First-principles data

Q: What does rSCAN give for Al3 Ni1 Sc2 (P-3m1) (remark: doubtful: it includes the strain energy of another functional's geometry)?
A: The mixing energy relative to ScAl and NiAl in the Pm-3m structure is 160.2 meV atom⁻¹.